DFT results

(11-20)-oriented As1 Cd1 Ge1 P1 surface (R3m), film thickness 4.1 Å by PBEsol -> ionization potential 5.5 eV
La-Ni-In compound La2Ni2In (P4/mbm), neutral vacant Ni site, supercell of 30 atoms by PBEsol -> density of states within about 0.4 eV of the Fermi level 0.744 states/eV per atom
zinc titanium oxide Zn2Ti3O8 (R-3m), neutral Zn on the Ti site, supercell of 26 atoms by PBEsol -> mean outward shift of the defect site's first shell of neighbours 0.077 Å, largest shift of a host atom 0.185 Å
PtPBr (P3m1) by LDA -> calculated band gap 0.0 eV
C1 Ge2 Si5 (Pmm2), neutral vacant Si site (site 2 of 3), 32-atom simulation cell, with respect to the elemental phases by MACE-MPA-0 (machine-learned potential) -> formation energy 1.2 eV
Bi8 I2 K1 Na1 O12 (Immm) by PBE (remark: doubtful) -> hole mass (harmonic mean over directions) 1.489 m_e
CsI (cesium iodide) (Fm-3m), (001) surface, film thickness 11.7 Å by HSE06+D3(BJ) -> ionization potential 6.1 eV [expt.: CsI (Pm-3m): ionisation energy = 6.4 eV (photoemission threshold)]
(11-20)-oriented Cd1 Se1 Te1 Zn1 surface (P3m1), film thickness 8.6 Å by PBE (remark: doubtful: it includes the strain energy of another functional's geometry) -> surface energy 0.2 J/m2